Computed values

Y6GeSi2Se3 in C2/m, no. 12 by r²SCAN -> (ρλ)_max (worst transport axis) 81.9 ×10⁻¹⁶ Ω m²
Zr12AuIn3 in P4/mmm, no. 123 by r²SCAN -> per-atom electron population of the occupied In(5p) states 2.5, band center ε_5p − E_F of occupied In states -2.28 eV